Q: What does ωB97M-V//ωB97X-D3(BJ) give for gaseous Se(OH)(OEt) (name: ethoxo(hydroxo)selenium)?
A: The Se 4p component of the MO hosting the attached electron after geometry relaxation of the anion is 58 % and the O 2p component of the MO hosting the attached electron after geometry relaxation of the anion is 36 %.